DFT results

We ran r2SCAN on the (La_Hf–S_O) defect complex in m-HfO2 (O site (3 × Hf, 2.04–2.14 Å), q = +1) and found that its q_Bader(O) for one atom 2.9 Å from the defect center (higher of 2 distinct values at this distance) is -1.18 e, its Bader charge of one O atom 3.2 Å from the defect center is -1.31 e, its Bader charge of one O atom 3.3 Å from the defect center is -1.35 e, its Bader charge of one O atom 3.8 Å from the defect center is -1.34 e, its Bader charge of one Hf atom 3.9 Å from the defect center is 2.62 e and its mean QTAIM charge q(O) of 2 atoms 3.9 Å from the centre of the defect is -1.34 e. We ran r2SCAN on the (Ta_Hf–H_i) defect complex in ZrHfO4 (space group Pc) (polar o-phase, (001) planes stacked Hf/Zr/Hf/Zr, q = -2) and found that its Bader charge of one O atom 4.3 Å from the defect center is -1.34 e, its Bader charge of one O atom 4.6 Å from the defect center is -1.34 e, its Bader charge of one Hf atom 4.7 Å from the defect center is 2.65 e and its Bader charge of one Zr atom 4.7 Å from the defect center is 2.65 e. We ran r2SCAN on the (Nb_Zr–V_Zr) defect complex in monoclinic ZrO2 (charge -3, atom: O with 2 Zr at 1.93 to 2.02 Å, 2.1 Å from the defect) and found that its net Bader charge on O in the ground state is -1.19 e and its O Bader charge variation ΔQ with respect to the perfect lattice is 0.11 e. We ran r2SCAN on r2SCAN+rVV10 geometries on a surface O atom (bonded to 2 Zn, and to Ta of the adsorbate; 1.4 Å below the adsorbate-free surface's top heavy atom) beside reacted TaCl5 (split into Cl4Ta (on F, O and Zn) and Cl (on Zn)) on wurtzite ZnO(10-10) bearing 11.9 F per nm² after fluorination (adsorbed at an areal density of 0.75/nm²) (remark: the surface is metastable, as it has a lower form; other products may be lower) and found that its net Bader charge of the oxygen atom in the ground state is -1.15 e and its O Bader charge (core-hole state, incl. hole charge) is -0.74 e.